Computed values

Crystal, System, Functional, Remark, "Infrared intensity gained (per cell, as that of one line of the same height) [km/mol]"
"hydroxylated α-cristobalite SiO2(101) (single silanols, 4.9 OH/nm²)", "gain peak (mostly the O-H stretch of weakly hydrogen-bonded OH bonded to Si; the higher in wavenumber of 2 such) in the infrared difference spectrum (after less before, reacting groups only, field normal to the surface, 20 cm-1 line width) of the step O-MoCl4* + BEt3 → O-MoEtCl3* + BEt2Cl (earlier: MoCl5 binds at O-H and loses Cl as HCl), 1.6 nm² cell", r²SCAN+rVV10, not checked against measurements; the product may have lower forms, 130